DFT results

When the homogeneous gas reaction SiH₂Cl₂ + CH₃ → SiHCl₂ + CH₄ (abstraction route) is calculated with ωB97M-V//ωB97X-D3(BJ), the enthalpy change from reactants to products at 298 K is -52.9 kJ mol⁻¹, the reaction free energy ΔG at 100 °C and 1 bar is -53.0 kJ mol⁻¹, the reaction free energy ΔG at 200 °C and 1 bar is -52.7 kJ mol⁻¹, the reaction free energy ΔG at 300 °C and 1 bar is -52.2 kJ mol⁻¹ and the reaction free energy ΔG at 400 °C and 1 bar is -51.5 kJ mol⁻¹.

When the gas-phase reaction Rh(acac)(cod) → Rh(cod) + acac (acac: acetylacetonate, cod: 1,5-cyclooctadiene) is calculated with ωB97M-V//PBE0-D3(BJ) (remark: not checked against measurements), the molar enthalpy of reaction at 298 K is 417.1 kJ mol⁻¹.

We ran ωB97M(2)//PBE0-D3(BJ) on the gas-phase reaction SiH3OCH(CH2N(CH3)2)(CH3) → SiHOCH(CH2N(CH3)2)(CH3) + H2 (remark: not checked against measurements) and found that its molar enthalpy of reaction at 298 K is 115.1 kJ mol⁻¹.

When the gas-phase reaction MoH2Cp2 → MoHCp2 + H is calculated with rev-vdW-DF2//PBE0-D3(BJ) (remark: not checked against measurements), the molar enthalpy of reaction at 298 K is 294.7 kJ mol⁻¹.